{"compound": "BaNiPuO6", "space_group": "P21/c", "method": "r2SCAN+U", "heat of formation [eV/atom]": -2.25}